r2SCAN run on monoclinic AgCaZn [C2/m, monoclinic] finished: number of 4d electrons per silver atom in filled states = 9.9, centre of gravity of the occupied Ag 4d states with respect to the Fermi energy = -5.10 eV, number of 3d electrons per zinc atom in filled states = 10, centre of gravity of the occupied Zn 3d states with respect to the Fermi energy = -7.44 eV
r2SCAN run on tetragonal AgMg₄Y₃ [P4/mmm, tetragonal] finished: number of 4d electrons per yttrium atom in filled states = 2.5, centre of gravity of the occupied Y 4d states with respect to the Fermi energy = -1.09 eV, number of 4d electrons per silver atom in filled states = 9.9, centre of gravity of the occupied Ag 4d states with respect to the Fermi energy = -4.97 eV
r2SCAN run on tetragonal Ni₁₅Sb₄Sn [P4/mmm, tetragonal] finished: number of 5s electrons per antimony atom in filled states = 1.6, centre of gravity of the occupied Sb 5s states with respect to the Fermi energy = -11.13 eV, number of 5p electrons per antimony atom in filled states = 3.5, centre of gravity of the occupied Sb 5p states with respect to the Fermi energy = -5.52 eV
r2SCAN+rVV10 run on triclinic C₁₇H₉Cl₂NO₃Zn [P-1, triclinic] finished: number of 2p electrons per nitrogen atom in filled states = 3.6, nitrogen 2p band centre (filled states only, valence band top at zero) = -4.84 eV, number of 1s electrons per hydrogen atom in filled states = 0.7, hydrogen 1s band centre (filled states only, valence band top at zero) = -5.88 eV, number of 3d electrons per zinc atom in filled states = 10, zinc 3d band centre (filled states only, valence band top at zero) = -5.08 eV
r2SCAN run on tetragonal Al₃CuY₂Zn₄ [P-4m2, tetragonal] finished: number of 3p electrons per aluminum atom in filled states = 3.0, centre of gravity of the occupied Al 3p states with respect to the Fermi energy = -2.76 eV
r2SCAN run on rhombohedral AlCu₂PdSc₄ [R-3m, rhombohedral] finished: number of 3d electrons per scandium atom in filled states = 1.9, centre of gravity of the occupied Sc 3d states with respect to the Fermi energy = -1.96 eV, number of 4d electrons per palladium atom in filled states = 9.3, centre of gravity of the occupied Pd 4d states with respect to the Fermi energy = -3.84 eV, number of 3d electrons per copper atom in filled states = 9.7, centre of gravity of the occupied Cu 3d states with respect to the Fermi energy = -3.24 eV
r2SCAN run on monoclinic O₆Sr₂YZr [P2₁/c, monoclinic] finished: number of 4d electrons per yttrium atom in filled states = 1.2, centre of gravity of the occupied Y 4d states with respect to the Fermi energy = -1.98 eV, number of 4d electrons per zirconium atom in filled states = 1.8, centre of gravity of the occupied Zr 4d states with respect to the Fermi energy = -2.41 eV, number of 2p electrons per oxygen atom in filled states = 5.0, centre of gravity of the occupied O 2p states with respect to the Fermi energy = -1.35 eV
r2SCAN run on tetragonal HfMgRh₂ [P4/mmm, tetragonal] finished: number of 5d electrons per hafnium atom in filled states = 2.9, centre of gravity of the occupied Hf 5d states with respect to the Fermi energy = -3.34 eV, number of 4d electrons per rhodium atom in filled states = 8.5, centre of gravity of the occupied Rh 4d states with respect to the Fermi energy = -2.96 eV
r2SCAN+rVV10 run on trigonal I₆MgPu [P-31m, trigonal] finished: number of 6d electrons per plutonium atom in filled states = 2.4, number of 5f electrons per plutonium atom in filled states = 5.1, plutonium 5f band centre (filled states only, valence band top at zero) = -1.59 eV, number of 5p electrons per iodine atom in filled states = 5.3, iodine 5p band centre (filled states only, valence band top at zero) = -1.59 eV
r2SCAN run on monoclinic LaO₆OsSr₂ [P2₁/c, monoclinic] finished: number of 5d electrons per lanthanum atom in filled states = 1.3, lanthanum 5d band centre (filled states only, valence band top at zero) = -3.73 eV, number of 4f electrons per lanthanum atom in filled states = 0.3, lanthanum 4f band centre (filled states only, valence band top at zero) = -2.70 eV, number of 5d electrons per osmium atom in filled states = 5.2, osmium 5d band centre (filled states only, valence band top at zero) = -4.28 eV
r2SCAN run on hexagonal Ge₂Rh₃SiTi₃ [P-62m, hexagonal] finished: number of 3d electrons per titanium atom in filled states = 2.8, centre of gravity of the occupied Ti 3d states with respect to the Fermi energy = -2.13 eV, number of 4d electrons per rhodium atom in filled states = 8.3, centre of gravity of the occupied Rh 4d states with respect to the Fermi energy = -3.36 eV, number of 4s electrons per germanium atom in filled states = 1.4, centre of gravity of the occupied Ge 4s states with respect to the Fermi energy = -9.74 eV
r2SCAN run on trigonal H₆IrKZn [P312, trigonal] finished: number of 1s electrons per hydrogen atom in filled states = 1.3, hydrogen 1s band centre (filled states only, valence band top at zero) = -3.18 eV
r2SCAN run on tetragonal RhTa₂W [P4/mmm, tetragonal] finished: number of 5d electrons per tantalum atom in filled states = 3.8, centre of gravity of the occupied Ta 5d states with respect to the Fermi energy = -2.99 eV, number of 5d electrons per tungsten atom in filled states = 5.1, centre of gravity of the occupied W 5d states with respect to the Fermi energy = -2.51 eV, number of 4d electrons per rhodium atom in filled states = 8.2, centre of gravity of the occupied Rh 4d states with respect to the Fermi energy = -3.67 eV
r2SCAN run on orthorhombic CaIrZn [Imma, orthorhombic] finished: number of 5d electrons per iridium atom in filled states = 8.6, centre of gravity of the occupied Ir 5d states with respect to the Fermi energy = -2.24 eV, number of 3d electrons per zinc atom in filled states = 10, centre of gravity of the occupied Zn 3d states with respect to the Fermi energy = -7.36 eV
r2SCAN run on monoclinic Am₂IO₂ [C2/m, monoclinic] finished: number of 5p electrons per iodine atom in filled states = 5.2, centre of gravity of the occupied I 5p states with respect to the Fermi energy = -4.38 eV
r2SCAN run on SmCo9Si4 [I4/mcm] finished: number of 5d electrons per samarium atom in filled states = 2.4, centre of gravity of the occupied Sm 5d states with respect to the Fermi energy = -3.01 eV, number of 3d electrons per cobalt atom in filled states = 7.9, centre of gravity of the occupied Co 3d states with respect to the Fermi energy = -2.41 eV, number of 3p electrons per silicon atom in filled states = 3.1, centre of gravity of the occupied Si 3p states with respect to the Fermi energy = -4.39 eV
r2SCAN+rVV10 run on CuGa5Te8 [P-42m] finished: number of 3d electrons per copper atom in filled states = 9.8, copper 3d band centre (filled states only, valence band top at zero) = -2.01 eV, number of 4s electrons per gallium atom in filled states = 1.2, gallium 4s band centre (filled states only, valence band top at zero) = -7.37 eV, number of 4p electrons per gallium atom in filled states = 1.9, number of 5s electrons per tellurium atom in filled states = 1.7
r2SCAN run on rhombohedral O₈S₂SnZn [R-3, rhombohedral] finished: number of 3d electrons per zinc atom in filled states = 10, zinc 3d band centre (filled states only, valence band top at zero) = -3.76 eV, number of 5s electrons per tin atom in filled states = 2.0, tin 5s band centre (filled states only, valence band top at zero) = -3.36 eV, number of 5p electrons per tin atom in filled states = 0.8, tin 5p band centre (filled states only, valence band top at zero) = -3.67 eV
r2SCAN run on monoclinic Ca₂GaO₆Ta [C2/m, monoclinic] finished: number of 2p electrons per oxygen atom in filled states = 5.1, oxygen 2p band centre (filled states only, valence band top at zero) = -1.97 eV
r2SCAN run on tetragonal Al₉MgPt₂ [I4₁/amd, tetragonal] finished: number of 5d electrons per platinum atom in filled states = 9.0, centre of gravity of the occupied Pt 5d states with respect to the Fermi energy = -5.01 eV, number of 3p electrons per aluminum atom in filled states = 2.3, centre of gravity of the occupied Al 3p states with respect to the Fermi energy = -4.48 eV
r2SCAN run on monoclinic Ca₆CuPd₃ [P2₁/m, monoclinic] finished: number of 4d electrons per palladium atom in filled states = 9.7, centre of gravity of the occupied Pd 4d states with respect to the Fermi energy = -2.93 eV, number of 3d electrons per copper atom in filled states = 9.9, centre of gravity of the occupied Cu 3d states with respect to the Fermi energy = -2.89 eV
r2SCAN run on VMn2Fe5 [I4/mmm] finished: number of 3d electrons per vanadium atom in filled states = 3.9, centre of gravity of the occupied V 3d states with respect to the Fermi energy = -2.48 eV, number of 3d electrons per manganese atom in filled states = 5.8, centre of gravity of the occupied Mn 3d states with respect to the Fermi energy = -1.80 eV, number of 3d electrons per iron atom in filled states = 6.8, centre of gravity of the occupied Fe 3d states with respect to the Fermi energy = -2.38 eV
r2SCAN run on MnRhZn4 [Immm] finished: number of 3d electrons per manganese atom in filled states = 5.7, centre of gravity of the occupied Mn 3d states with respect to the Fermi energy = -3.27 eV, number of 4d electrons per rhodium atom in filled states = 8.7, centre of gravity of the occupied Rh 4d states with respect to the Fermi energy = -2.51 eV, number of 3d electrons per zinc atom in filled states = 10, centre of gravity of the occupied Zn 3d states with respect to the Fermi energy = -7.73 eV
r2SCAN+rVV10 run on orthorhombic La₃Sb₂Y [Ibam, orthorhombic] finished: number of 5d electrons per lanthanum atom in filled states = 2.2, centre of gravity of the occupied La 5d states with respect to the Fermi energy = -1.70 eV, number of 4f electrons per lanthanum atom in filled states = 0.1, centre of gravity of the occupied La 4f states with respect to the Fermi energy = -1.41 eV, number of 4d electrons per yttrium atom in filled states = 2.1, centre of gravity of the occupied Y 4d states with respect to the Fermi energy = -1.37 eV
r2SCAN+U+rVV10 run on monoclinic CoCs₆O₅Zn [Cm, monoclinic] finished: number of 5p electrons per cesium atom in filled states = 5.9, cesium 5p band centre (filled states only, valence band top at zero) = -8.89 eV, number of 3d electrons per zinc atom in filled states = 9.9, zinc 3d band centre (filled states only, valence band top at zero) = -5.57 eV, number of 3d electrons per cobalt atom in filled states = 7.2, cobalt 3d band centre (filled states only, valence band top at zero) = -2.93 eV
r2SCAN run on monoclinic La₈Pt₂Rh₃ [C2/m, monoclinic] finished: number of 5d electrons per lanthanum atom in filled states = 2.0, centre of gravity of the occupied La 5d states with respect to the Fermi energy = -1.99 eV, number of 4f electrons per lanthanum atom in filled states = 0.2, centre of gravity of the occupied La 4f states with respect to the Fermi energy = -2.38 eV, number of 4d electrons per rhodium atom in filled states = 8.3, centre of gravity of the occupied Rh 4d states with respect to the Fermi energy = -2.76 eV
r2SCAN run on HfFeH3 [Cmcm] finished: number of 5d electrons per hafnium atom in filled states = 3.1, hafnium 5d band centre (filled states only, valence band top at zero) = -3.69 eV, number of 3d electrons per iron atom in filled states = 7.0, iron 3d band centre (filled states only, valence band top at zero) = -1.58 eV, number of 1s electrons per hydrogen atom in filled states = 1.2, hydrogen 1s band centre (filled states only, valence band top at zero) = -6.60 eV
r2SCAN run on monoclinic Ca₃Na₂O₆Pb [C2/m, monoclinic] finished: number of 6s electrons per lead atom in filled states = 1.1, lead 6s band centre (filled states only, valence band top at zero) = -6.52 eV, number of 6p electrons per lead atom in filled states = 1.0, lead 6p band centre (filled states only, valence band top at zero) = -2.53 eV, number of 2p electrons per oxygen atom in filled states = 5.2, oxygen 2p band centre (filled states only, valence band top at zero) = -1.01 eV
r2SCAN run on YSc5Ga6 [Immm] finished: number of 4d electrons per yttrium atom in filled states = 2.3, centre of gravity of the occupied Y 4d states with respect to the Fermi energy = -2.56 eV, number of 3d electrons per scandium atom in filled states = 1.9, centre of gravity of the occupied Sc 3d states with respect to the Fermi energy = -1.99 eV, number of 4s electrons per gallium atom in filled states = 1.2, centre of gravity of the occupied Ga 4s states with respect to the Fermi energy = -6.77 eV
r2SCAN+rVV10 run on trigonal Br₆GaInZr [P-31c, trigonal] finished: number of 4d electrons per zirconium atom in filled states = 2.5, number of 4p electrons per bromine atom in filled states = 5.3, bromine 4p band centre (filled states only, valence band top at zero) = -2.86 eV
r2SCAN run on monoclinic Ga₂Sr₃Zn₄ [C2/m, monoclinic] finished: number of 3d electrons per zinc atom in filled states = 10, centre of gravity of the occupied Zn 3d states with respect to the Fermi energy = -7.54 eV, number of 4s electrons per gallium atom in filled states = 1.6, centre of gravity of the occupied Ga 4s states with respect to the Fermi energy = -6.34 eV, number of 4p electrons per gallium atom in filled states = 3.6, centre of gravity of the occupied Ga 4p states with respect to the Fermi energy = -2.28 eV
r2SCAN run on cubic InPtY₄ [F-43m, cubic] finished: number of 4d electrons per yttrium atom in filled states = 2.0, centre of gravity of the occupied Y 4d states with respect to the Fermi energy = -1.64 eV, number of 5d electrons per platinum atom in filled states = 8.9, centre of gravity of the occupied Pt 5d states with respect to the Fermi energy = -3.81 eV, number of 5s electrons per indium atom in filled states = 1.1, centre of gravity of the occupied In 5s states with respect to the Fermi energy = -5.77 eV